First-principles data

Calculations on SiH₃/Ru(0001) with 2.5 acac nm⁻² preadsorbed (1.59 nm² cell, acac: acetylacetonate) with r²SCAN+rVV10//rev-vdW-DF2 (remark: the same calculation in rev-vdW-DF2 missed its lab check on clean surfaces; the clean surface's cell may differ in width) yield a shift in adsorption energy vs. the clean surface (positive if weaker) of 0.48 eV.